DFT results

Formula	Case	Theory	Remark	Length of the O-O bond [angstrom]	Largest harmonic vibrational wavenumber with only the defect atoms free to move [cm⁻¹]	Average net Bader charge on that O [e]
self-trapped hole center in a-In2O3 (peroxide configuration, q = +2)	charge +2, as a peroxide ion, with O bonded to In at 2.22 Å, In at 2.33 Å, In at 2.63 Å, and O bonded to In at 2.17 Å, In at 2.19 Å, In at 2.38 Å	r2SCAN	a learned potential made the glass; the holes would rather be in the valence band	1.533	790	-0.72